DFT results

cubic SrLaAuIn (F-43m) by GGA-PBEsol -> mean density of states in a window of roughly ±0.2 eV centred on E_F 0.728 states/eV per atom, mean Fermi speed 4.361 10⁵ m/s, G_VRH 17.41 GPa, modulus of elasticity (Hill average) 46.88 GPa, c11 64.86 GPa, c12 44.01 GPa